Simulation summary

monoclinic ZrO2 in P21/c, Pt on Zr's site, charge +1, spin 1/2, about C1 symmetry, nucleus: Zr with 7 O at 2.03 to 2.38 Å, 2.38 Å from the atom with the most spin; PBEsol on HSE06 geometries (remark: not checked against measurements); quadrupole interaction constant eQV_zz/h for zirconium-91: -40.0 MHz
wurtzite BeO alloyed with Zn at 50% of the cation sites, stress-free, single Be₂₄Zn₂₄O₄₈ special quasirandom structure, collective polarization reversal through the hexagonal-BN-like intermediate; DFT (r2SCAN) (remark: not checked against measurements); energy barrier to polarisation reversal, ΔEb: 235.7 meV per formula unit; energy of the polarization-reversed state with respect to the starting state, for a fixed dopant arrangement: 10.6 meV per formula unit
monoclinic hafnium oxide in No. 14, S_O–S_O complex, charge -1, spin 1/2, on the O site with 3 Hf at a mean 2.08 Å and the O site with 3 Hf at a mean 2.08 Å, about C1 symmetry, nucleus: Hf with 5 O at 2.08 to 2.38 Å and 2 S at 2.41 to 2.45 Å, with the most spin; PBEsol on HSE06 geometries (remark: hardly checked against measurements for such a metal; the orbital term is left out, and may be large; the isotropic part lacks core polarization); ¹⁷⁷Hf Fermi contact hyperfine interaction: 38.4 MHz; axial part (A∥ − A_iso)/2 of the ¹⁷⁷Hf hyperfine tensor: 8.29 MHz
SiGe (F-43m) with Mg on 6.25% of the Si sites (1.5×10²¹ cm⁻³), ordered alloy, periodic array of neutral dopants, at the undoped r2SCAN lattice, no spin-orbit coupling; HSE06 on r²SCAN geometries (remark: not checked against measurements; unreliable, as the coarse k-mesh may polarize the carriers falsely; its carriers are neither clearly free nor bound); supercell magnetic moment per dopant atom: 2 μ_B; μ(Mg): 0.06 μ_B; spin magnetic moment on the atoms coordinating Mg: 0.57 μ_B
Si(111):H (1 H per top Si), etch step (*Si)3Si• + XeF2(g) → (*Si)3SiF + XeF(g) (the dangling bond taking F from XeF2), lateral cell size: 1.15 nm²; r²SCAN+rVV10 (remark: this method missed its lab check on barriers; no saddle was found; other bonds change too; semilocal DFT tends to lower or remove radicals' barriers); ΔE_overall (maximum of later-state minus earlier-state energy, incl. desorption): 2.74 eV
β-Si3N4(0001) with 6.0 NH2 and 6.0 NH per nm², reaction N-Zr(NEtMe)3* + NH3 → N-Zr(NH2)(NEtMe)2* + HNEtMe (co-reactant's ligand exchange; following N-H* + Zr(NEtMe)4 → N-Zr(NEtMe)3* + HNEtMe; the grafted Zr is bonded to one NH and one NH2 of the surface), 1.50 nm² cell; HSE06-D3(BJ)//r²SCAN+rVV10 (remark: not checked against measurements); E_ads before reaction (negative = bound): -0.69 eV; energy of the separated products relative to the separated reactants: 0.11 eV; reaction energy for the lowest-energy site found, between separated reactants and separated products: -0.10 eV; product-complex energy relative to the separated reactants (products adsorbed, not yet desorbed): -0.01 eV; energy needed to release the adsorbed product into the gas phase: 0.12 eV
polar orthorhombic (Pca21) Hf₀.₇₅Zr₀.₂₅O₂ with Sc on 6.25% of the cation sites and compensating vacancies on 1.56% of the O sites, unstressed, one Hf₂₃Zr₇Sc₂O₆₃ SQS, uniform polarization inversion, polar → tetragonal → reversed polar; DFT (PBEsol) (remark: the same calculation in r2SCAN+rVV10 missed its lab check; real films switch at far lower fields); intrinsic coercive field from the maximum slope of the switching path, forward: 12.8 MV/cm; Ec (intrinsic, max. path slope, backward): 12.6 MV/cm
amorphous In-Zn mixed oxide with a molar In-to-Zn ratio of 2:1, 12 non-hydroxyl O atoms (those within 4 Å of the defect) at interstitial H (charge -1; as a hydroxyl; nearest metals Zn at 2.4 Å, In at 2.6 Å, In at 2.7 Å, Zn at 2.8 Å and In at 2.9 Å); DFT (r2SCAN) (remark: not checked against measurements; a learned potential made the glass; it may ionize in a larger cell; metals trap two of the electrons, and in HSE06 such forms are almost never as stable as charge +1; includes a lasting rearrangement of the glass; without the cell's charged background, about 0.2 eV higher per unit of positive charge); average initial-state O 1s core-level binding energy shift relative to the same atoms in the defect-free structure: 0.22 eV